First-principles data

SnSiC2 [No. 160], (11-20) facet, thickness t = 8.3 Å | DFT (PBEsol) | VBM depth below vacuum: 4.84 eV
HfTiN2 [Pmmn] | SevenNet-0 (machine-learned potential) | bulk modulus B: 290 GPa
hexagonal Lu2O3, (0001) facet, thickness t = 17.2 Å | DFT (PBEsol) | VBM depth below vacuum: 6.46 eV
2H-WSe2 [No. 194], As_Se, +4.5% biaxial strain in the (0001) plane, 1/16 doping | mBJ (remark: doubtful) | net magnetic moment of the simulation cell (spin only): 0.205 Bohr magnetons | maximum site-projected spin moment: 0.033 Bohr magnetons
AlN, (11-20)-oriented slab, thickness of about 8 Å, with substitution of the outermost Al by Sc | DFT (PBE) | VBM depth below vacuum: 3.69 eV
CoCuSn2 [P-3m1], (10-10) surface, 10.3 Å film | r2SCAN meta-GGA | E_surf: 1.17 J/m²
3C-SiC [F-43m], (110) surface, 6.2 Å film, hydrogen-capped | WC | calculated minimum vertical band gap: 2.371 eV [lab value: bulk SiC (cubic, F-43m): smallest direct gap = 6.0 eV (300 K)]
Ru2PSb [No. 31], (010) facet, thickness t = 19.4 Å | DFT (PBE) | calculated VBM–CBM gap: 0.00 eV
Sb2SeSTe [Pm] | PET-OMat-S+D3(BJ) (machine-learned potential) | V/N: 27.1 Å³/atom
scheelite ZrGeO4, (001) facet, thickness t = 7.9 Å | DFT (PBEsol) | average nearest-neighbor distance: 1.833 Å | film thickness (nucleus to nucleus): 7.039 Å | minimum nearest-neighbour distance: 1.780 Å
wurtzite LiBr [No. 186], Ag_Li, 1 in every 18 substituted | DFT (PBEsol) | calculated largest spacing between adjacent energy levels near the Fermi level: 3.910 eV | calculated E_gap (HOMO-LUMO): 3.910 eV [lab value: undoped LiBr (rock salt, Fm-3m): band gap = 7.6 eV (mostly low-temperature values)]
Mo3WS4Se4 [No. 160], P_Se (next to 3 Mo), 1 in every 8 substituted | r2SCAN+D3(BJ) | ΔE_sub: 1.28 eV
ZrMoTe8 [No. 89] | SCAN | density of electronic states g(E) within roughly 0.4 eV on either side of the Fermi level: 0.306 states/eV per atom
NaLiC2 [Imm2], (100) surface, 6.1 Å film | HSE06@PBE | E_vac − E_CBM: 1.40 eV
LuScOs4 [No. 186] | PET-OMat-S (machine-learned potential) | enthalpy of formation: -0.39 eV/atom
alpha-MnS, (001) facet, thickness t = 10.2 Å | DFT (PBE) (remark: not the ground state) | E_surf: 0.32 J/m²
Zn5S3SeTe [Imm2] | Stillinger-Weber (force field) (remark: without LO-TO splitting) | top zone-centre optical mode: 452 cm⁻¹
BaPbSSe [R3m] | DFT (PBE) | mh* (harmonic average over directions): 0.423 mₑ
MoPH [No. 187], (11-20) facet, thickness t = 9.1 Å | CHGNet 0.3.0 (machine-learned potential) | E_surf: 1.01 J/m²
GeSi2N4 [No. 9], neutral V_Ge, 28-site supercell | PBE+D3(BJ) | net magnetic moment of the simulation cell (spin only): 4 Bohr magnetons | maximum site-projected spin moment: 0.608 Bohr magnetons
MgZn2Si3N6 [No. 8] | PET-OMat-S+D3(BJ) (machine-learned potential) | bulk modulus B: 167 GPa
CoCu3Al2 [No. 166], Pt_Cu (8-fold site), 16.7% Pt-doped | DFT (PBE) | density of electronic states g(E) within roughly 0.4 eV on either side of the Fermi level: 0.723 states/eV per atom | spin polarization near EF: -33.00 % | net magnetic moment of the simulation cell (spin only): 1.849 Bohr magnetons | maximum site-projected spin moment: 0.881 Bohr magnetons
InAlO3 [R3c] | DFT (PBE) (remark: doubtful) | mh* (harmonic average over directions): 2.664 mₑ
TlInN2 [P3m1], neutral Tl-on-In antisite (site 2 of 2), 32-atom cell | B3LYP | calculated largest spacing between adjacent energy levels near the Fermi level: 0.650 eV | calculated E_gap (HOMO-LUMO): 0.650 eV
Sr2TiMoO6 [No. 87], Fe_Ti, 1 in every 4 substituted | DFT (PBEsol) | lattice parameter a: 5.535 Å | c lattice constant: 7.874 Å | mean dopant–neighbour distance over the 6 closest atoms: 2.022 Å | ΔV_atom/V_atom: 0.049 %
WGe2 [No. 139], Al_Ge, 1 in every 18 substituted | optB88-vdW | density of electronic states g(E) within roughly 0.4 eV on either side of the Fermi level: 0.289 states/eV per atom
A15 Nb3Si [No. 223] | DFT (PBE) | polycrystalline longitudinal sound velocity: 6.086 km s⁻¹ | vt (polycrystal): 3.166 km s⁻¹ | Debye temperature from elastic constants: 412.8 K [lab value: Debye temperature = 310 K (A15)]
YAlO3 [No. 74] | DFT (PBEsol) | lattice parameter a: 5.197 Å | b lattice parameter: 7.416 Å | c lattice constant: 5.241 Å
Mo2SSe3 [No. 156], neutral Li_i, relative to the pure elements, supercell of 24 atoms | r2SCAN meta-GGA (remark: doubtful: it includes the strain energy of another functional's geometry) | E_form: -0.50 eV
MnP-type FeP [Pnma], Te substituting for P, under +4.5% of biaxial strain in the (001) plane, 1 in 16 | PET-OMat-S (machine-learned potential) | ΔE_sub: 1.96 eV
Ca4Ti2SiGeO12 [No. 139] | DFT (PBE) (remark: doubtful) | electron effective mass: 0.56 mₑ
Hf2VTiSi4 [Pm], Sc substituting for V, 1 in 4 | DFT (PBEsol) | ΔE_sub: -1.14 eV